Compound & Symmetry & Case & experiment & Theory & Remark & Result \\
\hline
zinc-blende AlN & - & - & band gap = 5.34 eV (zincblende) & BEEF-vdW & - & calculated band gap 3.56 eV \\
VIr3 & No. 194 & - & - & mBEEF & doubtful & density of electronic states g(E) within roughly 0.2 eV on either side of the Fermi level 0.335 states/eV per atom \\
zinc-blende GaN & No. 216 & +4.5% [110]/[001] shear strain & - & DFT (r2SCAN) & - & strain energy per atom 11.60 meV/atom; shear stress τ 7.259 GPa \\
HfSnPtSe6 & No. 8 & - & - & evGW@r²SCAN & - & calculated band gap 1.63 eV \\
B3As2Sb & No. 156 & - & - & DFT (r2SCAN) & - & ΘD (elastic) 600.7 K \\
ordered Si0.5Ge0.5 & No. 115 & - & - & PET-OMAD-S (machine-learned potential) & - & cell volume per atom 21.2 Å³ per atom \\
Rb3Al2GaBi3H3 & R3 & +2% uniaxial strain along [1-100] & - & SevenNet-0+D3(BJ) (machine-learned potential) & - & lowest Γ-point phonon frequency excluding acoustic modes (imaginary reported as negative) 41.50 cm-1 \\
CoMn3B2 & Fmm2 & - & - & hybrid DFT (HSE06) & - & calculated band gap 0.00 eV \\